DFT results

CdSb2(110) (Pna21, No. 33), outermost layer Cd, subsurface CdSb2 by r²SCAN+rVV10 → tensile surface stress τ averaged over in-plane directions 0.3 N/m
wurtzite-derived MgGeN2, neutral V_{N} center, 4a site (0.1, 0.14, 0.41), N-rich conditions by r2SCAN → E_f (unrelaxed) 3.79 eV, total moment difference (final − initial) 1 Bohr magnetons